Calculated properties

r²SCAN+rVV10 predicts that a surface Hf atom (bonded to 7 O; 1.8 Å below the adsorbate-free surface's top heavy atom) beside reacted tBuCOOH (split into C5H9O2 (on Hf) and H (on O)) on surface-hydroxylated m-HfO2(-111) (2.3 OH_t and 2.3 OH_br per nm²) (areal coverage of 0.76 per square nanometer) (remark: other products may be lower) has a shortest bond length Hf-O of 2.05 Å and a longest bond length Hf-O of 2.29 Å.